First-principles data

When the reaction Al-N + CH3OH → Al-OCH3 + H-N of one molecule with one Al-N bond in AlN (amorphous) (for a single typical 1.92 Å bond, target Al 4-fold coordinated by N, leaving N 4-fold by Al at 102°, 106° and 124° to the bond) is calculated with r2SCAN+rVV10 (remark: this method missed its lab check on reaction energies; a learned potential made the glass; other bonds change too; the search is unsure in glasses with a metal; the molecule falls apart with no barrier; the attacked bond doesn't fully break), the Gibbs free energy of reaction at 25 °C with each gas at 1 bar is 5.32 eV, the Gibbs free energy of reaction at 400 °C with each gas at 1 bar is 6.13 eV and the Gibbs free energy of reaction at 900 °C with each gas at 1 bar is 7.17 eV.